Crystal & Space group & Case & Method & Remark & Result \\
\hline
ZrCu$_{5}$Sb & P4/mmm & - & r²SCAN+SOC & - & volume per atom 16.1 Å³/atom \\
CaTeF$_{6}$ & Fm$\bar{3}$m & - & HSE06 hybrid DFT & - & calculated bandgap 5.76 eV \\
Y$_{2}$Ag$_{3}$Pt$_{3}$P$_{2}$ & Fmm2 & - & TM & - & calculated bandgap 0.00 eV \\
Ba$_{3}$Se$_{2}$Te & P$\bar{3}$m1 & - & DFT (PBEsol) & - & stiffness matrix element C13 28.19 GPa; stiffness matrix element C33 55.70 GPa; stiffness matrix element C44 30.02 GPa; Hill-averaged Poisson ratio 0.264; polycrystalline longitudinal elastic wave velocity v$_{l}$ 3.555 km/s; S-wave velocity of the polycrystalline material 2.014 km/s \\
Ba$_{3}$Ga$_{2}$WO$_{9}$ & P$\bar{3}$m1 & - & r²SCAN+D3(BJ) & - & formation energy -2.72 eV per atom \\
Na$_{2}$HgSe$_{2}$ & I4/mmm & - & evGW0@PBEsol & - & calculated E$_{g}$ (direct) 3.100 eV \\
HfSc$_{2}$Mn$_{3}$Ge$_{3}$ & Amm2 & - & HSE06 hybrid DFT & - & formation energy -0.62 eV per atom \\
FePd$_{2}$Cu & P4/mmm & ε_[001] = -1.5%, uniaxial & optPBE-vdW & - & electronic density of states near the Fermi level (within about 0.2 eV) 0.731 states/eV per atom; mean Fermi speed 4.090 10⁵ m/s; spin polarisation of the electronic states near the Fermi level -60.35 %; largest on-site spin moment 3.027 μ_B; strain-induced change in total energy 0.540 meV/atom; tension-positive uniaxial stress -0.750 GPa \\
SrLaAgSe3 & Cmcm & - & DFT (PBEsol) & - & lowest optical phonon frequency at Γ (imaginary shown as negative) 37.45 1/cm \\
TiMo$_{2}$Si$_{2}$C$_{5}$ & R3m & under biaxial strain of -1% in the (0001) plane & r2SCAN meta-GGA & - & lattice constant a 3.137 Å; cell parameter along the c axis 40.97 Å; calculated density 5.079 g/cm^3; mean nearest-neighbor separation 1.933 Å; shortest Ti–neighbor distance in the first coordination shell 1.968 Å; maximum distance from Ti to its first-shell neighbors 2.117 Å \\
SrSe3 & Pc & - & r²SCAN+D3(BJ)-ATM & doubtful: it includes the strain energy of another functional's geometry & formation energy -1.16 eV per atom \\
Rb$_{2}$SrCdAs$_{2}$ & P$\bar{4}$m2 & - & DFT-LDA & - & polycrystalline shear modulus in the Voigt-Reuss-Hill approximation 11.84 GPa; E$_{VRH}$ 31.07 GPa; stiffness matrix element C11 52.25 GPa; stiffness matrix element C12 17.10 GPa; stiffness matrix element C13 16.81 GPa \\
Ga2Te3 & C2/m & - & vdW-DF2 & - & volume per atom 36.5 Å³/atom \\
SrNi$_{2}$Ge$_{2}$ & I4/mmm & - & HSE06 hybrid DFT & - & volume per atom 17.9 Å³/atom \\
Ga$_{3}$AlAs$_{3}$Sb & Amm2 & - & DFT (PBEsol) & - & polycrystalline shear modulus in the Voigt-Reuss-Hill approximation 38.35 GPa; E$_{VRH}$ 96.03 GPa; Hill-averaged Poisson ratio 0.252; calculated Vickers hardness (empirical relation) 5.791 GPa; polycrystalline longitudinal elastic wave velocity v$_{l}$ 4.804 km/s \\
HgZnSeTe & R3m & - & HSE06 hybrid DFT & doubtful: the gap is so narrow that the bands may be inverted & CBM effective mass 0.05 m_e \\